DFT results

intermetallic Sr₂Sn [Pnma], temperature: 900, bands: hse06, doping: 20 by Boltzmann transport at a constant relaxation time (r²SCAN's bands fitted to HSE06's, with spin-orbit coupling) -> n-type Seebeck coefficient S (CRTA, n = 10²⁰ cm⁻³, T = 900 K) -222 μV K⁻¹, electron m*_cond at n = 10²⁰ cm⁻³ and 900 K 0.45 mₑ, n-type Fermi surface complexity factor N_v*K* at 10²⁰ cm⁻³ and 900 K 2.6, power factor S²σ at optimal electron doping at 900 K for a relaxation time of 10 fs 44.0 μW/(cm K²), n-type PF_max (best axis, 900 K, τ = 10 fs) 56.8 μW/(cm K²), peak σS² along the most favorable axis relative to σS² along the least favorable axis at equal n-type doping (900 K) 1.5
PbSb2Te4 [R-3m], temperature: 900, bands: hse06, doping: 20 by Boltzmann transport at a constant relaxation time (r²SCAN's bands fitted to HSE06's, with spin-orbit coupling) -> n-type Seebeck coefficient S (CRTA, n = 10²⁰ cm⁻³, T = 900 K) -175 μV K⁻¹, electron m*_cond at n = 10²⁰ cm⁻³ and 900 K 0.25 mₑ, n-type Fermi surface complexity factor N_v*K* at 10²⁰ cm⁻³ and 900 K 3.4, power factor S²σ at optimal electron doping at 900 K for a relaxation time of 10 fs 100.6 μW/(cm K²), n-type PF_max (best axis, 900 K, τ = 10 fs) 124.7 μW/(cm K²), peak σS² along the most favorable axis relative to σS² along the least favorable axis at equal n-type doping (900 K) 1.3